* Ta2S3 (space group P21/m), (110) surface, 5.7 Å film: r2SCAN+SOC (remark: doubtful: the gap is so narrow that the bands may be crossed or inverted) calculated minimum vertical band gap 0.276 eV
* NbO2 (space group P2_1/c), (001) surface plane, thickness t = 10.1 Å: r²SCAN γ_surf 1.06 J/m^2
* beta-NaN3, P-on-N substitution (P_N) (4-fold site), 1 out of 39: BEEF-vdW (remark: doubtful: it includes the strain energy of another functional's geometry) substitution energy E_sub 0.94 eV
* Au5Zn2Al2 (space group C2/m), (001) surface, 20.7 Å film: r²SCAN (remark: doubtful: the cells may differ in a second way, such as a distortion that only some of them made, so their differences needn't come from the stated change) γ_surf 0.72 J/m^2
* ordered TiPdAuIn0.5Al0.5 (space group P-4m2), neutral Al on the Pd site (Al_Pd), 32-atom simulation cell: r²SCAN density of electronic states g(E) within roughly 0.4 eV on either side of the Fermi level 0.531 states/eV per atom
* In3Se2S (space group P3m1): rVV10 calculated energy of the lowest unoccupied state relative to the highest occupied state 0.074 eV
* CaCoNi2Ga4 (space group R-3m), (11-20) surface plane, thickness t = 4.0 Å: r²SCAN density of electronic states g(E) within roughly 0.2 eV on either side of the Fermi level 0.809 states/eV per atom
* CsNa2H2F (space group Immm), (010) surface plane, thickness t = 6.9 Å: GGA-PBEsol CBM depth below vacuum 0.84 eV
* trigonal Se (space group P3121), Mn substituting for Se, 5.56% Mn: r2SCAN+rVV10 total magnetization of the cell 3.004 Bohr magnetons, largest local magnetic moment (spin contribution) 3.608 Bohr magnetons
* MoSn2O6 (space group P4_2/mnm): r²SCAN lattice constant a 4.723 angstrom, c-axis length 9.621 angstrom, volumetric mass density 6.645 g/cm³, mean nearest-neighbour distance 2.032 angstrom, shortest interatomic distance 2.004 angstrom
* CdHg2S3 (space group Cc): B1WC calculated energy gap 0.89 eV
* L21 TiCu2Al, Ag-on-Cu substitution (Ag_Cu), 1 out of 16: GGA-PBEsol substitution energy E_sub 0.63 eV